{"formula": "Cu4 Ge1 S4", "sg": "P2_1/c", "xc": "HSE06", "calculated energy band gap [eV]": 1.4}
{"formula": "Br8 In3 Mn1 Tl3", "sg": "R-3m", "xc": "r2SCAN+U+rVV10", "occupied In 5s band centre relative to the VBM [eV]": -2.55, "number of electrons in occupied 5p states per In atom": 0.8, "number of electrons in occupied 4p states per Br atom": 5.4, "occupied Br 4p band centre relative to the VBM [eV]": -2.65}
{"formula": "Rb2NaVI6", "sg": "C2/m", "xc": "r2SCAN+U+rVV10 shifted to the HSE06 gap", "calculated optical absorption onset relative to E_g [eV]": 0.10, "lowest photon energy with direct absorption coefficient α_dir ≥ 10 μm⁻¹ [eV]": 2.87, "direct-transition absorption coefficient α(589 nm) [per μm]": 4.9, "ideal solar cell efficiency η (thickness L = 0.5 μm, direct absorption) [%]": 21.7}
{"formula": "FeAs3O9", "sg": "Cc", "xc": "HSE06", "calculated direct gap E_g^dir [eV]": 4.24}
{"formula": "SrCoNiP2", "sg": "I-4m2", "xc": "r²SCAN", "net magnetization [μB per atom]": 0.0}
{"formula": "Cl4 I1 Sb1", "sg": "P1", "xc": "r2SCAN+rVV10", "hole effective mass along the a axis [m_0]": 0.16, "hole mass 6° off the ab-plane normal [m_0]": 25}
{"formula": "Cu2 O3 Zn1", "sg": "Pmmn", "xc": "r2SCAN+U", "distance between the nearest copper and oxygen atoms [Å]": 1.93, "distance between the nearest zinc and oxygen atoms [Å]": 2.02}
{"formula": "Pd2PtBi", "sg": "P4/mmm", "xc": "r²SCAN", "Drude plasma frequency [eV]": 4.63, "v_F,rms [×10⁵ m/s]": 3.99, "product of resistivity and mean free path [×10⁻¹⁶ Ω m²]": 10.7, "minimum plasma energy ħω_p [eV]": 4.14, "largest principal plasma frequency [eV]": 4.85, "figure of merit ρλ along the optimal transport axis [×10⁻¹⁶ Ω m²]": 10.3}
{"formula": "PdAgZn2", "sg": "P4/mmm", "xc": "r²SCAN", "reflectance (λ = 450 nm) [%]": 47, "reflectance (λ = 550 nm) [%]": 83, "reflectance (λ = 633 nm) [%]": 91, "reflectance (λ = 650 nm) [%]": 92}
{"formula": "KNaZnCl4", "sg": "P21/m", "xc": "r2SCAN+rVV10", "E_hull [meV/atom]": 16, "atomization energy per atom [eV/atom]": 3.18, "ρ [g/cm³]": 2.51}
{"formula": "ScPtCu2", "sg": "Pmmn", "xc": "r²SCAN", "remark": "metallic, and in good metals electrons carry most of the heat", "Wiedemann–Franz estimate of κ_e at T = 300 K [W m⁻¹ K⁻¹]": 45, "bulk/shear modulus ratio": 3.27, "P-wave velocity V_P [km/s]": 4.38, "transverse speed of sound [km/s]": 2.04, "average elastic wave velocity v_m [km/s]": 2.30, "θ_D [K]": 280, "κ_ph,min [W m⁻¹ K⁻¹]": 0.79}
{"formula": "Au4 Ge1 Si3 Sr2", "sg": "P-4m2", "xc": "r²SCAN", "distance between the nearest gold and silicon atoms [Å]": 2.47, "distance between the nearest gold and germanium atoms [Å]": 2.61, "distance between the nearest strontium and gold atoms [Å]": 3.36}